cubic perovskite rubidium calcium hydride by r²SCAN+rVV10 → change of the mean refractive index with pressure 10.42 10⁻³ per GPa, largest stress-optic coefficient 2.8 per TPa, largest acousto-optic figure of merit for longitudinal sound 1.59 10⁻¹⁵ s³/kg, largest Brillouin figure n⁷p²/ρv 63.5 10⁻⁹ m² s/kg
YOs₂B₂ in No. 70 by r²SCAN → density 11.21 g/cm³, cohesive energy 7.05 eV/atom, states at Fermi level 0.304 per eV per atom
KB₅C in No. 99 by an optimally tuned hybrid (PBE-based) → calculated excess of the least direct gap over the band gap, by the optimally tuned hybrid 0.10 eV, tuned share of exact exchange at short range 26.5 %, spread of the Wannier function that it's tuned on 2.02 Å²
TaBe₂B₂ in No. 139 by a learned potential → height above the crystal of the lowest other structure that a search finds, as a learned potential alone relaxes both 48 meV per atom